Computed values

When one Cl atom replacing one O atom in a-Ga2O3 (Ga–O bond distances of 1.83, 1.91 and 1.92 Å at this oxygen site before the defect is introduced) is calculated with HISS (remark: a learned potential made the glass; not checked against measurements; one site in one model; may include the glass's own relaxation), the Fermi level, counted upwards from the conduction band minimum, at which the ion takes two electrons and parts into a neutral O vacancy and a distant ion (charge +1) is -0.67 eV.
When an O atom (bonded to 2 Ga and 1 Zn; to 2 Ga without the defect; 3.93 Å from the defect) at an O vacancy with one H 2.5 Å away (charge +1; as H on metal; the missing O was bonded to 3 Ga; the metals nearest to the vacant site are Ga at 1.8 Å, Ga at 2.2 Å, Ga at 2.3 Å, Zn at 2.8 Å and Ga at 3.1 Å) in amorphous oxide with a metal composition of In:Ga:Zn = 1:4:1 is calculated with LAK on r2SCAN geometries (remark: such values missed their lab check; a learned potential made the glass), the ¹⁷O quadrupolar coupling constant C_Q is -4.42 MHz.
When manganese diffusion by exchange with a vacancy in hexagonal molybdenum phosphide (MoP) (P-6m2) (substitutional on the P site, paired with V_P) is calculated with r²SCAN, the Bader charge on Mn at the saddle point is 0.30 e, the magnetic moment of Mn at the transition state is 3.37 μB, the V_rel (saddle point) is 0.3 Å^3, the shortest Mn-Mo interatomic distance at the saddle point is 2.54 angstrom and the shortest Mn-P interatomic distance at the saddle point is 3.13 angstrom.
We ran RPBE//rev-vdW-DF2 on the reaction Al(N(CH3)2)(CH3O)* → Al(N(CH3)2)* + CH3O* on Al-terminated D023-ZrAl3(110) and found that its activation barrier relative to the adsorbed reactant is 0.75 eV.
We ran ωB97X-D3(BJ) on the transition state of the gas-phase protolysis TaH2Cp2Cl + HCl → TaHCp2Cl2 + H2 (S = 0 pathway) and found that its absolute value of the imaginary frequency is 186 cm^-1, its internuclear distance R(Ta–H) of the additional bond between the two reactant fragments is 2.15 angstrom, its Mayer bond order (MBO) of the additional Ta–H bond linking the reactants is 0.20 and its total Hirshfeld charge of the reactant 1 fragment is 0.36 e.
When the surface reaction SiH3N(CH3)2(a) → N(CH3)2(a) + SiH3(a) on Si-terminated TaSi2(10-12) with Ta preadsorbed at 17.7 atoms nm⁻² (in-plane cell area 1.53 nm²) is calculated with rev-vdW-DF2 (remark: this method missed its lab check on clean surfaces' barriers; an adsorbed state may be short-lived; it may split as it lands; the layer has a lower arrangement that the search missed; further bonds break past the saddle), the activation barrier relative to the adsorbed reactant is 0.19 eV.
When a substitutional copper impurity at the titanium site in rutile titanium dioxide is calculated with r²SCAN (remark: the spin is unsure; this charge state isn't settled), the μ_Cu in the PAW sphere at defect charge state q = -1 is 0.97 μB and the μ_Cu in the PAW sphere at defect charge state q = -2 is 0.67 μB.
When an ordered monolayer of the phosphonic acid C4H11O3P (R-PO(OH)2 → RPO3* + H2, R = butyl) on clean copper (111) surface (5.21 molecules/nm², 2 per cell) is calculated with rev-vdW-DF2 (remark: not checked against measurements; the molecules pull a cation off the surface, and may etch it), the average reaction energy per adsorbate (uncoated surface and gas as reference, negative = favourable) is -0.68 eV and the areal reaction energy ΔE/A (uncoated surface and gas as reference, ΔE < 0 favorable) is -3.5 eV/nm².
When aqueous Si-Ge scission with OH⁻ as the etching species (Si(OH)3-Ge(GeH3)3 cluster for SiGe) (3 additional explicit H₂O, etchant at 1 mol L⁻¹, associative reaction path) is calculated with ωB97M-V/SMD//B3LYP-D4 (remark: this method missed its lab check), the ΔE_elec of the product complex vs. separated reactants is -169.4 kJ mol⁻¹.
We ran r2SCAN on r2SCAN+rVV10 geometries on the reaction Ge-O + NH3 → Ge-NH2 + H-O of one molecule with one Ge-O bond in GeO2 (amorphous) (single 1.75 Å bond picked for low TS energy, attacked Ge 4-fold coordinated by O, leaving O 2-fold coordinated by Ge, bond angle at that O 160°) (remark: the same calculation in r2SCAN+rVV10 missed its lab check on reaction energies; a learned potential made the glass; the product is barely a minimum) and found that its ΔE_r with respect to the isolated gas molecule and the empty glass host (exothermic if < 0) is -0.05 eV.
When gaseous IrH2(SiH3)(PF3)3 is calculated with ωB97X-D3(BJ), the electric dipole magnitude is 1.65 D.
We ran rev-vdW-DF2 on an ordered monolayer of the carboxylic acid C12H25NO2 (R-COOH → RCOO* + ½ H2, R = 11-aminoundecyl) on bare Mo(110) (3.58 molecules per nm², 1 per cell) (remark: a carboxylate has bent over, and binds through its carbon too) and found that its number of gauche defects in the tails is 0 per cell, its average number of molecule–surface bonds is 6 per molecule, its bond length ⟨r(O_mol–Mo_surf)⟩ is 2.17 angstrom and its bond length ⟨r(C_mol–Mo_surf)⟩ is 2.40 angstrom.
We ran BEEF-vdW on rev-vdW-DF2 geometries on an ordered monolayer of the phosphonic acid C6H2F5O3P (R-PO(OH)2 → RPO3H* + H*, R = pentafluorophenyl, H* on a surface anion) on bare m-HfO2(001) surface (remark: not checked against measurements; the surface may rebuild to a lower form; a small difference, which magnifies errors; at one density or more, protons moved, so the layer isn't quite the equation's product; at one density or more, includes a rearrangement of the surface) and found that its ΔE per added molecule (2.53 → 3.79 molecules/nm², ΔE < 0 favorable) is -1.1 eV.
We ran ωB97X-D3(BJ) on gaseous Mo(SiBrF2)Br3 and found that its electric dipole magnitude is 2.75 D.
When an F atom (bonded to Ti; accepting an H bond from O; one of 4 alike) of intact adsorbed TiF4 on alpha-quartz SiO2(0001) bearing 9.7 geminal silanol groups per square nanometer (coverage = 0.70/nm2) is calculated with r2SCAN ΔSCF on r2SCAN+rVV10 geometries (remark: its lab check passed, but had no case like this), the F 1s core-level binding energy (CLBE, from the surface's pre-adsorption vacuum level, aligned to one measured peak) is 690.27 eV.
When interstitial F at the coincidence interface of B20 CoSi(001) with TiN(001) (one solute atom per 0.77 nm², matched at 4:9 surface cells, rotated by 0°, TiN strained by -2.4% and -2.4%) is calculated with RPBE (remark: not checked against measurements; an idealized interface, with no sites tried inside the TiN; the interface was relaxed in a higher electronic state), the energy of the solute at its most stable segregation site minus that at an interstitial site in bulk CoSi is -4.41 eV.
When an O atom (bonded to 2 Ga and 1 Zn; 3.16 Å from the defect) at an O vacancy holding one H (charge +1; as H on metal; the missing O was bonded to 2 Ga and 1 Zn; nearest metals Ga at 1.8 Å, Zn at 2.0 Å, Ga at 3.1 Å, Ga at 3.5 Å and Zn at 3.6 Å) in amorphous GaZnO_x (Ga/Zn = 1/1) is calculated with LAK on r2SCAN geometries (remark: such values missed their lab check; a learned potential made the glass; the sign means little, as η is near 1), the ¹⁷O quadrupolar coupling constant C_Q is -4.63 MHz.
We ran transition-state theory on r2SCAN+rVV10 on a lone Cr adatom on stepped Ag(111) at the B step (triangular microfacet) (remark: this method missed its lab check on barriers) and found that its single-path rate of adatom descent at the step via the hopping mechanism at 25 °C is 170000 s⁻¹, its single-path rate of adatom descent at the step via the hopping mechanism at 100 °C is 4.4e+06 s⁻¹, its single-path rate of adatom descent at the step via the hopping mechanism at 250 °C is 1.8e+08 s⁻¹ and its single-path rate of adatom descent at the step via the hopping mechanism at 400 °C is 1.4e+09 s⁻¹.
We ran r2SCAN on r2SCAN+rVV10 geometries on an S atom (bonded to H and C, and to Zn of the surface; donating an H bond to O) of intact adsorbed EtSH on hydroxylated wurtzite ZnO(0001), with 5.6 bridging OH per nm² (coverage 0.92 per nm²) (remark: the slab has an unscreened polarization field; at best metastable, as a reacted form is lower; a bond of the surface opens) and found that its net Bader charge of the sulfur atom in the ground state is -0.10 e, its q_Bader(S) with the core hole (hole charge included) is -0.11 e and its ΔN_Bader of the adsorbate (core-hole state minus ground state, overestimates charge transfer) is 0.27.
When the N recoil in disilicon dinitride oxide (Si2N2O) (sinoite structure, c < b < a, PKA bonded to 3 Si, 200-atom supercell, 0 K, recoil away from a neighbor about 3° off their bond axis, 60° from the direction to a bonded neighbor, 14° from the c axis, impact parameter 1.1 Å with the N atom 2.5 Å ahead, single trajectory, PKA energy 15.7 eV) is calculated with PBEsol on r2SCAN geometries (remark: not checked against measurements), the stored defect energy after relaxation is 8.12 eV.
We ran HSE06-D3(BJ)//r2SCAN+rVV10 on the reaction GeH4(g) + H* → GeH3* + H2(g) (exchange with a surface group; the molecule's Ge atom gives one of its own H atoms to the leaving group, and takes the surface's) at a surface N atom on H/GaN(000-1) (H coverage of 3/4 monolayer, surface supercell of 1.05 nm²) (remark: not checked against measurements) and found that its E_ads before reaction (negative = bound) is -0.44 eV, its energy of the separated products relative to the separated reactants is 0.01 eV, its reaction energy ΔE, separated reactants → adsorbed products (before desorption) is -0.03 eV and its energy needed to release the adsorbed product into the gas phase is 0.03 eV.
We ran RPBE//rev-vdW-DF2 on BH3 adsorbed on the (111) surface of Rh precovered with 2.5 Me-amd per nm² (1.57 nm² cell, Me-amd: N,N'-dimethylacetamidinate) (remark: the same calculation in rev-vdW-DF2 missed its lab check on clean surfaces) and found that its E_ads (negative if bound) is -1.86 eV.
When AlHI_ads → AlH_ads + I_ads on aluminum-terminated NiAl(100) is calculated with r2SCAN+rVV10//rev-vdW-DF2 (remark: the same calculation in rev-vdW-DF2 missed its lab check), the activation barrier relative to the adsorbed reactant is 0.20 eV.
We ran HSE06 on an In atom (bonded to 6 O at 2.06 to 2.43 Å; 2.4 Å from the defect's centre; 5.3 Å into the amorphous InGa3Zn2O8 from the other interface) at an O vacancy (charge +2; 6.5 Å into the amorphous InGa3Zn2O8 from the interface) in a stack of amorphous Al2O3 on amorphous InGa3Zn2O8 (remark: one small model of the interface; includes a wider rearrangement of the stack; atoms move off their sites) and found that its ground-state intrinsic atomic orbital charge q_IAO of In is 1.23 e.
When Ga_As near the HfO2/GaAs(110) interface (5.2 Å into the GaAs from interface 1, the upper (110) face of GaAs against HfO2, at a site bonded to 4 Ga, Fermi level at the VBM of GaAs, against α-Ga and grey As) is calculated with HSE06 (remark: one site in one model; its depth differs with its charge; a hybrid's energy for a metal is a doubtful reference; not checked against measurements), the formation energy for a defect charge of +2 is 2.66 eV.
We ran HSE06 on Ge on Y's site next to a vacancy of O in cubic Y2O3 (Ia-3) (in its lowest form at each charge) (remark: it may have changed its form; not checked against measurements) and found that its change in charged-state formation energy at E_F = VBM, q = +3, hydrostatic ΔV/V = -1.5% is -135 meV and its ΔE_f at -2% biaxial strain in the (001) plane, lowest-energy defect orientation, q = +3, E_F = E_VBM is -129 meV.
We ran r2SCAN + T-matrix on a substitutional boron impurity at the zinc site in rhombohedral indium gallium zinc oxide (ZnInGaO4) (R3m) (ordered approximant, net defect charge +1 e) (remark: not checked against measurements; the defect's scattering is probably a little low; a charged defect's resonance can depend on the cell's size; the real, disordered material conducts heat much less well) and found that its ν_res, lowest resonant scattering frequency of phonons, sharp or broad, from phase shifts is 2.5 THz.
We ran r2SCAN with half a core hole on an O atom (neighbours Ga at 1.84 Å (which has 5 O), In at 2.03 Å (5 O), In at 2.15 Å (6 O)) in amorphous oxide with a metal composition of In:Ga:Zn = 3:2:1 (no defects, quench #4, broadening = 1 eV, energy calibrated to expt. ZnO peak) (remark: such values missed their lab check; a learned potential made the glass) and found that its O K-edge XANES onset energy at σ = 0.25 Mb is 532.10 eV, its absorption-weighted mean photon energy ⟨E⟩ at the O K edge from 528 to 548 eV is 538.73 eV and its energy position E_max of the only O K-edge XAS maximum is 536.8 eV.
When SiHI2 adsorbed on Si-terminated MnP-type RhSi(011) (axes b < a < c) precovered with 4.4 PF3 per nm² (1.58 nm² cell) is calculated with r2SCAN+rVV10//rev-vdW-DF2 (remark: the same calculation in rev-vdW-DF2 missed its lab check on clean surfaces; an adsorbed state may be short-lived), the weakening of adsorption relative to the clean surface (positive if weaker) is 1.59 eV.
We ran ωB97M-V//ωB97X-D3(BJ) on the reaction of Nb(CH3O)Cl4 with CH3OH to form Nb(CH3O)2Cl3 and HCl in the gas phase (remark: this method missed its lab check on activation energies) and found that its enthalpy of the singlet transition state relative to the separated reactants at 298 K is -11.4 kJ mol⁻¹.
When a substitutional rhenium impurity at the gallium site in monoclinic Al7 Ga1 N8 (Cm) (chemically ordered alloy) is calculated with HSE06, the r_min(Re–N), charge state q = -2 is 1.85 angstrom and the Re off-site displacement, q = -2 is 0.62 angstrom.
When one Br atom on freestanding h-BN monolayer with a 4-atom nanopore (one B and its 3 nearest neighbours missing) (transition-state structure for through-plane transport) is calculated with r2SCAN+rVV10 (remark: bonds of the sheet break open), the distance from the centre plane of the sheet is 0.01 angstrom, the partial charge on Br (Bader) is -0.65 e, the Br magnetic moment integrated in the PAW sphere is 0.00 μB, the minimum guest-to-sheet bromine–boron distance r_min is 1.92 angstrom, the maximum displacement d_max of any atom in the sheet is 0.46 angstrom and the substrate deformation energy is 2.83 eV.